DFT results

La2Fe2Al2C (space group C2/m), (010) surface, 6.3 Å film / PBEsol / D(E) averaged from about 0.2 eV below to about 0.2 eV above EF: 1.060 states/eV per atom
Au2AgAl (space group P4/mmm), (110) surface, 8.7 Å film / SOGGA (remark: doubtful) / D(E) averaged from about 0.2 eV below to about 0.2 eV above EF: 0.334 states/eV per atom
tetragonal Ag3Cu (space group P4/nmm) / vdW-DF-C09 / D(E) averaged from about 0.2 eV below to about 0.2 eV above EF: 0.277 states/eV per atom
(100) tetragonal Ba2CuN2 surface (space group I4/mmm), d_slab = 4.0 Å / r²SCAN / D(E) averaged from about 0.2 eV below to about 0.2 eV above EF: 1.107 states/eV per atom
Ti6CO2 (space group Pnnm), (001) surface, 13.3 Å film / r²SCAN / D(E) averaged from about 0.2 eV below to about 0.2 eV above EF: 0.672 states/eV per atom
LaPdGe2Si, (100) film, about 11 Å thick (on the ordered crystal's own axes) / vdW-DF2 / D(E) averaged from about 0.2 eV below to about 0.2 eV above EF: 0.422 states/eV per atom
orthorhombic Sr2PdAuIn4 (space group Amm2) / WC / D(E) averaged from about 0.2 eV below to about 0.2 eV above EF: 0.420 states/eV per atom
(11-20) hexagonal Be2Hf surface (space group P6/mmm), d_slab = 7.5 Å / optB86b-vdW / D(E) averaged from about 0.2 eV below to about 0.2 eV above EF: 1.016 states/eV per atom